Calculated properties

According to optPBE-vdW, Sn2Zn2TeSSe2 (P3m1) has a formation enthalpy of -0.41 eV per atom.

At the DFT (r2SCAN) level, CaLiGe (P63/mmc) (on the lattice of CaZnGe) shows a mean NN distance of 2.712 Å and an avg. NN distance at the Li site (3 neighbors) of 2.460 Å.

According to DD-RSH-CAM, GeSe4SrZn (No. 40) has a calculated lowest direct band-gap energy E_dir of 2.951 eV.

At the MS-PBEl level, C10H2I2O2S2 (No. 14) (at 1.5 GPa) (remark: doubtful) shows an effective mass of electrons of 2.75 mₑ.